amorphous SiO2 with 4.1 OH per nm², (benzene)(1,3-cyclohexadiene)ruthenium adsorbed, 1.45 nm² cell | r2SCAN+rVV10 (remark: one patch of a glass that a learned potential made; the slab has a lower form) | supercell dipole moment change due to adsorption, positive when the positive end points to the vacuum: 0.21 e Å | zero-point correction to the adsorption energy, ΔE$_{ZPE}$: 0.05 eV | entropy change on adsorption (harmonic approximation, 250 °C, 1 bar): -191 J/(mol K)